Crystal, Symmetry, System, Functional, Remark, Result
Ga5AlP6, Cm, +0.75% shear strain between [001] and [010], GLLB-SC, -, harmonic average of the effective mass of holes over crystal directions 0.255 m0
ordered MoS1.5Se0.5, -, "atomically thin sheet, -1.5% uniaxial strain along a shortest lattice vector", DFT-PBE, doubtful, electron affinity 3.86 eV